Computed values

When CoMn3 in #194 is calculated with vdW-DF2, the calculated band-gap energy is 0.00 eV.
We ran hybrid DFT (HSE06) on CuPd3 in #123 and found that its calculated band-gap energy is 0.00 eV.
We ran DFT (LDA) on AgAlCd2Se4 in #82 (external pressure of 2 GPa) and found that its calculated min. direct gap is 0.682 eV.
We ran DFT (PBEsol) on ZrV2N3 in P4/mmm and found that its vt (polycrystal) is 4.755 km s⁻¹ and its Debye temperature from elastic wave velocities is 736.4 K.